{"formula": "Zr4Ti2WBi", "sg": "Amm2", "xc": "MACE-MPA-0 (machine-learned potential)", "formation energy per atom [eV atom⁻¹]": -0.01}
{"formula": "MgCd2Zn2O5", "sg": "P1", "xc": "GAM", "remark": "doubtful: it includes the strain energy of another functional's geometry", "formation energy per atom [eV atom⁻¹]": -1.29}
{"formula": "hafnium disulfide", "sg": "Pa-3", "xc": "r2SCAN meta-GGA", "remark": "doubtful: it includes the strain energy of another functional's geometry", "formation energy per atom [eV atom⁻¹]": -1.56}
{"formula": "2H-barium nickelate", "sg": "P63/mmc", "xc": "TPSS", "formation energy per atom [eV atom⁻¹]": -1.75}
{"formula": "FeCo2Al3", "sg": "I4/mmm", "xc": "DFT (PBEsol)", "formation energy per atom [eV atom⁻¹]": -0.54}
{"formula": "Ba2HgBi2", "sg": "Ibam", "xc": "DFT (PBEsol)", "formation energy per atom [eV atom⁻¹]": -0.77}
{"formula": "magnesium gallate", "sg": "Pnma", "xc": "r2SCAN meta-GGA", "formation energy per atom [eV atom⁻¹]": -2.30}
{"formula": "Ru4Co2NiAl7", "sg": "C2/m", "xc": "HSE06 hybrid DFT", "remark": "doubtful: it includes the strain energy of another functional's geometry", "formation energy per atom [eV atom⁻¹]": -0.78}
{"formula": "Pd4Cu3Sn2", "sg": "C2/m", "xc": "PET-OMat-S (machine-learned potential)", "formation energy per atom [eV atom⁻¹]": -0.34}
{"formula": "Tl2CrF6", "sg": "P-3m1", "xc": "DFT (PBEsol)", "formation energy per atom [eV atom⁻¹]": -2.22}
{"formula": "SmScSi", "sg": "I4/mmm", "xc": "DFT (PBEsol)", "formation energy per atom [eV atom⁻¹]": -0.59}
{"formula": "Sr3Al", "sg": "P4/mmm", "xc": "vdW-DF3-opt2", "remark": "doubtful: it includes the strain energy of another functional's geometry", "formation energy per atom [eV atom⁻¹]": -0.07}
{"formula": "Ba2SO", "sg": "Pmma", "xc": "SCAN", "remark": "doubtful: it includes the strain energy of another functional's geometry", "formation energy per atom [eV atom⁻¹]": -2.49}
{"formula": "InSbTe2", "sg": "P4/mmm", "xc": "r2SCAN meta-GGA", "formation energy per atom [eV atom⁻¹]": -0.21}
{"formula": "Ca2V2S3O3", "sg": "Fmm2", "xc": "r2SCAN meta-GGA", "remark": "not the ground state; doubtful: it relaxed to a cell whose proportions differ from the given one's by over 8%", "formation energy per atom [eV atom⁻¹]": -2.20}
{"formula": "CsKCa2P2", "sg": "P4mm", "xc": "PET-OMat-S (machine-learned potential)", "formation energy per atom [eV atom⁻¹]": -0.79}
{"formula": "ScTi2CrO6", "sg": "R3", "xc": "DFT (PBEsol)", "remark": "doubtful", "formation energy per atom [eV atom⁻¹]": -2.89}
{"formula": "Zn2Ga2N2SO", "sg": "Pm", "xc": "r2SCAN meta-GGA", "formation energy per atom [eV atom⁻¹]": -0.80}
{"formula": "Cd3MgS3Te", "sg": "Amm2", "xc": "HSE06 hybrid DFT", "remark": "doubtful: it includes the strain energy of another functional's geometry", "formation energy per atom [eV atom⁻¹]": -0.69}
{"formula": "BaPbAs", "sg": "P21/m", "xc": "LAK", "remark": "doubtful: it includes the strain energy of another functional's geometry", "formation energy per atom [eV atom⁻¹]": -0.66}
{"formula": "Fe2CrCSn", "sg": "P4/mmm", "xc": "HSE06 hybrid DFT", "remark": "doubtful", "formation energy per atom [eV atom⁻¹]": 0.16}
{"formula": "RuCo2NiIrAl5", "sg": "Amm2", "xc": "r²SCAN+rVV10", "formation energy per atom [eV atom⁻¹]": -0.71}
{"formula": "Fe5Tl", "sg": "P4/mmm", "xc": "HSE06 hybrid DFT", "remark": "doubtful: it includes the strain energy of another functional's geometry", "formation energy per atom [eV atom⁻¹]": 0.23}
{"formula": "Co4PdRu3", "sg": "P-6m2", "xc": "DFT-LDA", "remark": "not the ground state; doubtful: it includes the strain energy of another functional's geometry", "formation energy per atom [eV atom⁻¹]": 0.19}
{"formula": "SnH3BrClF", "sg": "Pnma", "xc": "DFT-LDA", "remark": "doubtful: it includes the strain energy of another functional's geometry", "formation energy per atom [eV atom⁻¹]": -0.46}
{"formula": "Au3NbTe4", "sg": "Imm2", "xc": "r2SCAN meta-GGA", "formation energy per atom [eV atom⁻¹]": -0.15}
{"formula": "C10H6As4Te4", "sg": "Fmmm", "xc": "SCAN+rVV10", "formation energy per atom [eV atom⁻¹]": 0.45}
{"formula": "BaSrAu2Sn", "sg": "Cm", "xc": "DFT (PBEsol)", "formation energy per atom [eV atom⁻¹]": -0.73}
{"formula": "Ta2MoSi2", "sg": "P4/mbm", "xc": "HSE06 hybrid DFT", "formation energy per atom [eV atom⁻¹]": -0.57}
{"formula": "LuNi2Al5", "sg": "Immm", "xc": "r2SCAN meta-GGA", "remark": "doubtful: it includes the strain energy of another functional's geometry", "formation energy per atom [eV atom⁻¹]": -0.57}
{"formula": "TaW2", "sg": "Fd-3m", "xc": "rMS-RPBEl", "formation energy per atom [eV atom⁻¹]": 0.07}
{"formula": "TaZrSTe3", "sg": "P3m1", "xc": "rVV10", "formation energy per atom [eV atom⁻¹]": -0.69}